Compound & Space group & Method & Assured complexity factor of the electrons in HSE06 & Assured density-of-states mass of the electrons in HSE06 [mₑ] & Least vertical distance from the electrons' band to the next, near its edge, in HSE06, up to 5 eV [eV] & Mean mass of the heavier carrier in HSE06 [mₑ] \\
\hline
LiZnInAsP & Pmm2 & HSE06 hybrid DFT & 0.9 & 0.10 & 0.60 & 0.25 \\
NaZnP & P4/nmm & HSE06 hybrid DFT & 2.1 & 0.47 & 0.16 & 0.48 \\
CaCd2P2 & P-3m1 & HSE06 hybrid DFT & 0.9 & 0.14 & 0.19 & 0.57 \\